Crystal & Symmetry & Case & Theory & Remark & Result \\
\hline
gas-phase dissociative electron attachment e⁻ + SiH2(nBu) → SiH2⁻ + nBu & - & - & r²SCAN-D4//ωB97X-D3(BJ) & not checked against measurements & thermodynamic threshold (T = 0 K) 1.36 eV \\
cubic TaC & No. 225 & Zn_Ta defect & r²SCAN & not checked against measurements & solution energy of Zn relative to bulk Zn and bulk Ta 3.43 eV \\
gas-phase dissociation SiH2(OtBu)⁻ → SiH(OtBu)⁻ + H & - & - & ωB97M-V//ωB97X-D3(BJ) & not checked against measurements & dissociation energy D_0 3.25 eV \\
α-quartz SiO2 & P3221 & B on Si's site next to P on Si's site, charge 0, C1 symmetry, local vibrational mode: the 2nd highest of 6 & RPBE at r²SCAN's lattice & its lab check passed, but had no case like this & harmonic vibrational wavenumber 1276 cm^-1 \\
the gas-phase abstraction SiHCl3 + SiCl3 → SiHCl2 + SiCl4 & - & - & ωB97M-V//ωB97X-D3(BJ) & this method missed its lab check on activation energies & enthalpy barrier at 298 K with respect to the free reactants on the doublet potential energy surface 75.1 kJ mol⁻¹ \\
*CH₃ → *CH₂ + *H over W(110) & - & - & optB88-vdW//rev-vdW-DF2 & not checked against measurements & reaction energy with each species adsorbed separately -0.39 eV \\
a free-standing (100) film of 6 cation layers cut from rutile (P42/mnm) TiO2 & - & 2×2 cell, with 3 HCl taken up on each face per 54 Å² cell & PBEsol on r²SCAN+rVV10 geometries & not checked against measurements; sensitive to the arrangement of H & magnitude of the vacuum potential step across the slab 0.07 eV \\
gas-phase reaction NbF4(NEtMe) → NbF4 + NEtMe & - & - & r²SCAN-D4//PBE0-D3(BJ) & not checked against measurements & bond strength as the dissociation enthalpy at T = 298 K 298.0 kJ mol⁻¹ \\
amorphous SiOCN with 11% H (modelled as Si40O40N18C10H14) & - & reaction Si-N + NH3 → Si-NH2 + H-N of one molecule with one Si-N bond, at one 1.8 Å bond picked for a low transition state, with the attacked Si bonded to 1 O, 2 N and 1 C, and the leaving N to 3 Si at angles of 111° and 131° to the bond & PBE0-D3(BJ) on r²SCAN+rVV10 geometries & the glass is a bond-switching model & theoretical band gap E_g at Γ of the pristine host (no molecule present) 6.46 eV; theoretical supercell band gap at Γ with the unreacted molecule nearby 6.44 eV; theoretical HOMO–LUMO gap of the transition-state cell at Γ 5.75 eV; theoretical band gap E_g of the simulation cell (Γ point, product) 6.51 eV \\
beta-Si₃N₄ & No. 176 & (v_N–O_N) defect complex, charge +1, spin 1/2, on the N site with 3 Si at a mean 1.73 Å and the N site with 3 Si at a mean 1.74 Å, about Cs symmetry, nucleus: Si with 2 N at 1.76 Å, with the most spin & HSE06 & this charge is never the stable one; the isotropic part lacks core polarization & Fermi-contact hyperfine coupling a for silicon-29 64.4 MHz; b(²⁹Si) (A∥ = a + 2b) -31.7 MHz \\
gaseous NbF4(NEtMe) & - & - & PBE0-D3(BJ) & - & shortest center-to-ligand Nb-F distance 1.863 Å; longest Nb-F bond length, centre to ligand 1.885 Å; distance from the central Nb to the ligand N atom 1.907 Å; IAO atomic charge at the Nb centre 2.02 e; QTAIM charge on the central Nb 2.95 e \\
Cl substituting for Ni at the metastable form of the coincidence interface of NiAl(110) with N-terminated wurtzite AlN(000-1) & - & substitutional on Ni (1.4 Å from the interface plane, one solute per 0.93 nm²), 8:11 commensurate cells, misorientation 12.4°, AlN strains 3.7% and -2.7% & r²SCAN & not checked against measurements; an idealized interface, with no sites tried inside the AlN; the clean interface may be only metastable; the solute relaxes over 1 Å off that site & bulk-to-segregation-site energy difference for the solute, substitutional in bulk NiAl as reference (negative = exothermic segregation) -3.52 eV \\
In-Ga-Zn oxide (amorphous, 1:2:1 metal atomic ratio) & - & In atom (neighbours O at 2.14, 2.15, 2.22 and 2.30 Å; nearest metal Zn at 2.96 Å; 2.39 Å from the defect) with the most spin in its sphere at an O vacancy (charge +1; the missing O was bonded to 3 In and 1 Ga; nearest metals In at 2.4 Å, In at 2.4 Å, In at 2.6 Å, Ga at 2.9 Å and Zn at 3.1 Å) & r²SCAN & a learned potential made the glass; it may ionize in a larger cell; this form is never the stable one in HSE06 & s-like net spin within the atom's PAW radius 0.161 electrons; l = 1 projected spin population in the atom's PAW augmentation sphere 0.039 electrons; local d spin magnetization in the PAW sphere 0.000 electrons \\
an isolated pair of neutral Na and Mn atoms & - & lowest electronic state found, relative to the separate atoms & scalar-relativistic ωB97M-V & not checked against measurements & V(r = 2.8 Å) 0.016 eV \\
bare Cu(111) & - & full inhibitor layer of trichloro(propyl)silane (bound by Si(nPr)Cl3 → SiC3H7Cl2* + Cl*), 1.48 nm² cell, 2.0 molecules per nm² & r²SCAN+rVV10 & this method missed its lab check on layers' densities and losses & reaction energy per molecule, averaged over the layer -1.61 eV; reaction energy for reinstating the most weakly bound molecule in the layer -1.65 eV \\
Pca2₁ Hf₀.₅Zr₀.₅O₂ with 6.25% Ce on the cation sites & - & biaxially strained (0%) (001) film, single Hf₁₅Zr₁₅Ce₂O₆₄ SQS, coherent polarization reversal by exchange of the polar and nonpolar spacer layers & r²SCAN & the same calculation in r2SCAN+rVV10 missed its lab check; real films switch at far lower fields & intrinsic coercive field from the maximum slope of the switching path, forward 12.2 MV/cm; E_c (intrinsic, max. path slope, backward) 11.4 MV/cm \\